{"formula": "CuMg5Cl12", "sg": "C2/m", "xc": "r²SCAN+rVV10", "cell volume per atom [Å³ per atom]": 21.9}
{"formula": "intermetallic V4ReRu", "sg": "#123", "xc": "r2SCAN", "Re εr at 633 nm wavelength": 12, "optical dielectric constant (imaginary part, 633 nm)": 32}
{"formula": "NiGeAsO6", "sg": "#163", "xc": "r²SCAN+U", "Ge quadrupolar coupling constant CQ (absolute value) [MHz]": 13.9, "Ge NQR frequency ν_NQR (highest line) [MHz]": 2.31, "principal component of the electric field gradient at the arsenic site [×10²¹ V/m²]": 2.10, "arsenic electric field gradient (EFG) asymmetry parameter": 0.00, "As quadrupolar coupling constant CQ (absolute value) [MHz]": 15.8, "As NQR frequency ν_NQR (highest line) [MHz]": 7.89}
{"formula": "Ta4VFe3", "sg": "Pmmm", "xc": "r2SCAN", "cell volume per atom [Å³ per atom]": 14.6}
{"formula": "CuIn2SeS3", "sg": "#1", "xc": "r2SCAN", "avg. Bader charge (Cu) [e]": 0.63, "avg. Bader charge (In) [e]": 1.26, "avg. Bader charge (Se) [e]": -0.63, "avg. Bader charge (S) [e]": -0.84}
{"formula": "Tb2TeSe2", "sg": "Immm", "xc": "r²SCAN+rVV10", "energy separation between the two highest valence bands [eV]": 0.11}
{"formula": "intermetallic Pd12Cu5Au", "sg": "#12", "xc": "r2SCAN", "avg. Bader charge (Pd) [e]": -0.10, "avg. Bader charge (Cu) [e]": 0.28, "avg. Bader charge (Au) [e]": -0.21}
{"formula": "ordered Sr0.5Ca0.5", "sg": "#59", "xc": "r2SCAN", "average Bader volume of Sr [Å^3]": 40.1, "average Bader volume of Ca [Å^3]": 58.8}